Task: estimate the r²SCAN+rVV10 result for the reaction Zr(NMe2)4 → C8H23N4Zr* + H* (by C-H scission; Zr(NMe2)4 = tetrakis(dimethylamido)zirconium) at a full inhibitor layer of acetic acid (bound by AcOH → C2H3O2* + ½ H2; 7.4 per nm²) on clean W(110) surface (lateral cell area: 1.48 nm²) (remark: the inhibitors move aside, over an unknown barrier).
Answer: Bader charge of the reacting W atom at the transition state 0.16 e, Bader charge of the reacting C atom at the transition state 0.55 e and Bader charge of the reacting H atom at the transition state -0.25 e